Computed values

Formula  Case  Functional  Remark  ΔE for removal of neutral Cl to infinity (all atoms frozen) [eV]
(100)-oriented Si slab with a 2×1 reconstruction and every dimer atom singly terminated by Cl  recoil ejection of Cl from the surface, kick 50° from the outward normal at a random open azimuth to the Cl atom, which has 1 Cl-Si bond to the surface and is outermost, 1.18 nm² cell at 0 K  HSE06 on r²SCAN geometries  the same calculation in r2SCAN missed its lab check on differences between elements' cohesive energies  4.06